Simulation summary

triclinic Ta3W2Mo2 (No. 2) was studied in r2SCAN+rVV10, where its mean density of states in a window of roughly ±0.2 eV centred on EF equals 0.578 states/eV per atom.
The (100) facet of orthorhombic LaZnAl (No. 44) (9.2 Å thick layer) was studied in DFT-PBEsol, where its calculated band gap Eg equals 0.00 eV.
A Cd dopant on an In site in trigonal indium(I) selenide (In2Se) (No. 164) (substituted fraction x = 1/18) was studied in OFR2 (remark: doubtful: it includes the strain energy of another functional's geometry), where its substitution energy E_sub equals -0.09 eV.
Pd substituting for Ni (site 2 of 3) in Mn2Pt3Ni5 (P4/mmm) (20% Pd) was studied in hybrid DFT (HSE06), where its mean density of states in a window of roughly ±0.4 eV centred on EF equals 0.386 states/eV per atom, its spin polarization around the Fermi energy equals -39.56 %, its total magnetization of the cell equals 13.09 μB and its highest spin moment of any atom equals 4.085 μB.
A N dopant on a S site in trigonal ZrSn2S6 (No. 162) (substituted fraction x = 1/18) was studied in r2SCAN+D3(BJ), where its calculated largest gap near EF equals 0.910 eV and its calculated E_gap (HOMO-LUMO) equals 0.000 eV.
Within SevenNet-l3i5+D3(BJ) (machine-learned potential), a neutral S vacancy defect (site 1 of 4) in monoclinic ordered W0.4Mo0.6S0.8Se1.2 (No. 8) (30-atom supercell, elemental reference states) is found to have a defect formation energy of 2.98 eV.
A Sn dopant on a Sb site in tetragonal Sr4Bi2Sb (No. 122) (substituted fraction x = 1/4) was studied in vdW-DF3-opt1 (remark: doubtful: it includes the strain energy of another functional's geometry), where its substitution energy E_sub equals 1.26 eV.
Within DFT (r2SCAN), a neutral Zn vacancy defect (12-fold site) in hexagonal CaZn2 (No. 194) (36-atom supercell) is found to have a mean density of states in a window of roughly ±0.4 eV centred on EF of 0.435 states/eV per atom.
Within DFT-PBEsol, Sb substituting for Hf (next to 6 Se) in a sheet of Hf3Zr2S4Se6 (1 in 6) (remark: doubtful: the moment doesn't fit the electron count, so bands are partly filled on this k-mesh) is found to have a total magnetization of the cell of 0.593 μB and a highest spin moment of any atom of 0.059 μB.
The (001) facet of orthorhombic ScPdIn2 (No. 63) (10.9 Å thick layer) was studied in r2SCAN+D3(BJ)-ATM, where its mean density of states in a window of roughly ±0.2 eV centred on EF equals 0.569 states/eV per atom.
Within DFT (r2SCAN), a Si dopant on a Ga site (site 2 of 4) in rhombohedral ordered GaP0.125As0.875 (No. 146) (substituted fraction x = 1/16) is found to have an a of 9.812 angstrom, a c of 11.96 angstrom, a ⟨dNN⟩ (dopant site, 4-fold coordination) of 2.454 angstrom and a relative variation of the volume per atom of 0.023 %.
Ga substituting for Ir in Mo3Ir (Pm-3n) (1 in 8) was studied in PET-OMat-S (machine-learned potential), where its substitution energy E_sub equals -0.09 eV.
Within MS1, a neutral Se vacancy defect (next to 3 Al) in a sheet of InAlSe3 (45-atom supercell) (remark: doubtful) is found to have an IP of 6.40 eV.
cubic BaSrSi (No. 216) was studied in DFT (r2SCAN), where its a equals 7.839 angstrom, its density equals 3.489 g/cc, its mean NN distance equals 3.394 angstrom and its shortest interatomic distance equals 3.394 angstrom.
A neutral Cl interstitial in monoclinic AlSCl (No. 11) (48-atom supercell) was studied in HSE06+D3(BJ) (remark: doubtful), where its calculated largest gap near EF equals 3.635 eV, its calculated E_gap (HOMO-LUMO) equals 0.255 eV, its total magnetization of the cell equals 1 μB and its highest spin moment of any atom equals 0.217 μB.
monoclinic ordered Y2NiSi0.5Ge1.5 (No. 8) was studied in WC (remark: doubtful: it includes the strain energy of another functional's geometry), where its formation energy from the elements equals -0.89 eV/atom.
Within hybrid DFT (HSE06), a neutral Zn interstitial in orthorhombic ordered Cd0.75Zn0.25S (No. 38) (32-atom supercell) is found to have a calculated largest gap near EF of 1.070 eV and a calculated E_gap (HOMO-LUMO) of 0.990 eV.
Within DFT-PBEsol, a neutral N interstitial in Ru5CuAl6 (Immm) (24-atom cell) is found to have a mean density of states in a window of roughly ±0.4 eV centred on EF of 0.403 states/eV per atom.
La2PdCu3Ge4 (P-4m2) was studied in DFT (r2SCAN), where its mean density of states in a window of roughly ±0.4 eV centred on EF equals 0.406 states/eV per atom.
A (10-10) film of YAgSn (about 8 Å thick, with Au for the outermost Ag) was studied in DFT-PBEsol, where its E_vac − EF equals 4.70 eV.
Within GAM, a Te dopant on a Br site (next to 2 Be) in orthorhombic CsBeBr3 (No. 36) (substituted fraction x = 1/18) (remark: doubtful: it includes the strain energy of another functional's geometry) is found to have a substitution energy E_sub of 2.38 eV.
A Sb dopant on a Co site in C15 NbCo2 (Sb doping level: 25%) was studied in DFT (r2SCAN), where its a equals 6.964 angstrom, its ⟨dNN⟩ (dopant site, 6-fold coordination) equals 2.457 angstrom and its relative variation of the volume per atom equals 13.57 %.
orthorhombic Al2BP3 (No. 44) was studied in DFT-PBEsol, where its average volume per atom equals 17.2 A^3/atom.
An In dopant on an Au site in tetragonal YAu2 (No. 139) (substituted fraction x = 1/18) was studied in r2SCAN+D3(BJ)+SOC, where its mean density of states in a window of roughly ±0.4 eV centred on EF equals 0.338 states/eV per atom.
A neutral Pb vacancy defect (site 3 of 3) in alamosite (lead metasilicate) (60-atom supercell) was studied in DD-RSH-CAM, where its calculated largest gap near EF equals 4.013 eV and its calculated E_gap (HOMO-LUMO) equals 0.734 eV.
The (101) surface of Ti3PdNi2 (P4/mmm) (10.8 Å film) was studied in DFT-PBEsol, where its E_vac − EF equals 4.32 eV.
A Pb dopant on an Al site (site 6 of 6) in trigonal Ga2Al6N7P (No. 156) (substituted fraction x = 1/18) was studied in PET-OMAD-S (machine-learned potential), where its substitution energy E_sub equals 5.69 eV.
Within DFT (r2SCAN), a Mo dopant on a Nb site in cubic NbMnFeAl (No. 216) (substituted fraction x = 1/8) (remark: doubtful) is found to have a mean density of states in a window of roughly ±0.4 eV centred on EF of 0.545 states/eV per atom, a spin polarization around the Fermi energy of -27.77 %, a total magnetization of the cell of 40.39 μB and a highest spin moment of any atom of 3.495 μB.
Within r2SCAN+rVV10, a neutral Hf vacancy defect (site 1 of 3) in orthorhombic Hf2TiN2O3 (No. 38) (48-atom supercell, elemental reference states) is found to have a defect formation energy of 13.43 eV.
A Zn dopant on a Ga site (site 2 of 2) in rhombohedral Ga4Al3Sb7 (No. 146) (substituted fraction x = 1/8) was studied in rev-vdW-DF2 (remark: doubtful: it includes the strain energy of another functional's geometry), where its substitution energy E_sub equals 0.50 eV.
Within MS0, Ca4Mg4SiGe3 (I4mm) (remark: doubtful: it includes the strain energy of another functional's geometry) is found to have a formation energy from the elements of -0.50 eV/atom.
As substituting for O (site 1 of 3) in NaH3N2C2O3 (P21/m) (1 in 12) was studied in HISS, where its calculated largest gap near EF equals 1.943 eV, its calculated E_gap (HOMO-LUMO) equals 1.943 eV, its total magnetization of the cell equals 1 μB and its highest spin moment of any atom equals 0.248 μB.